DFT results

Within r2SCAN, Sr4Zn in I4/mmm is found to have a density of 3.09 g/cm³, a cohesive energy of 1.79 eV/atom and a states at Fermi level of 0.92 per eV per atom.
Te2Se in P6_3mc was studied in r2SCAN+rVV10, where its density equals 6.07 g/cm³, its energy above competing phases equals 56 meV/atom and its cohesive energy equals 2.53 eV/atom.
AgAuSe2 in P2_1/c was studied in r2SCAN, where its density equals 8.38 g/cm³, its energy above competing phases equals 19 meV/atom, its cohesive energy equals 2.95 eV/atom and its states at Fermi level equals 0.23 per eV per atom.
Within r2SCAN, trirutile NiSb2O6 is found to have a density of 6.60 g/cm³, an energy above competing phases of -131 meV/atom and a cohesive energy of 4.50 eV/atom.
Bi3Se4 in R-3m was studied in r2SCAN+rVV10, where its density equals 7.69 g/cm³, its energy above competing phases equals 76 meV/atom, its cohesive energy equals 2.98 eV/atom and its states at Fermi level equals 0.37 per eV per atom.
Within r2SCAN, LiFeP in P4/nmm is found to have a density of 3.71 g/cm³, an energy above competing phases of -38 meV/atom, a cohesive energy of 3.81 eV/atom and a states at Fermi level of 0.11 per eV per atom.
Within r2SCAN, Ti6CN in P-31c is found to have a density of 4.61 g/cm³, an energy above competing phases of 58 meV/atom, a cohesive energy of 5.83 eV/atom and a states at Fermi level of 0.75 per eV per atom.
Cu3(OH)2F4 in P21/c was studied in r2SCAN+U+rVV10, where its density equals 4.62 g/cm³ and its energy above competing phases equals -3 meV/atom.
Within r2SCAN+D4, TiTe3 in P21/m is found to have a density of 6.50 g/cm³, an energy above competing phases of 45 meV/atom and a states at Fermi level of 0.34 per eV per atom.
Ti3Nb2B6 in Cmmm was studied in r2SCAN, where its density equals 5.77 g/cm³, its energy above competing phases equals 0 meV/atom, its cohesive energy equals 6.75 eV/atom and its states at Fermi level equals 0.30 per eV per atom.
Within r2SCAN+rVV10, Ba10Bi7Nb3O30 in P-1 is found to have a density of 7.50 g/cm³, an energy above competing phases of 10 meV/atom and a cohesive energy of 5.41 eV/atom.
CuMgO2 in C2/m was studied in r2SCAN, where its density equals 5.10 g/cm³, its energy above competing phases equals 50 meV/atom and its cohesive energy equals 4.64 eV/atom.
Within r2SCAN, L21 YAu2In is found to have a density of 11.82 g/cm³, an energy above competing phases of -13 meV/atom and a states at Fermi level of 0.39 per eV per atom.
BaRh2Zn3 in Cmcm was studied in r2SCAN, where its density equals 7.71 g/cm³, its energy above competing phases equals -12 meV/atom, its cohesive energy equals 3.32 eV/atom and its states at Fermi level equals 0.36 per eV per atom.
Na2Ga2GeS6 in Fdd2 was studied in r2SCAN, where its density equals 2.86 g/cm³, its energy above competing phases equals -28 meV/atom and its cohesive energy equals 3.64 eV/atom. Experimentally, it has a density of 2.918 g/cm³ (orthorhombic, from X-ray cell).
Within r2SCAN, hexagonal MoP is found to have a density of 7.28 g/cm³, an energy above competing phases of -114 meV/atom and a states at Fermi level of 0.372 per eV per atom. Experimentally, MoP (P-6m2) has a density of 7.34 g/cm³ (hexagonal, 298 K).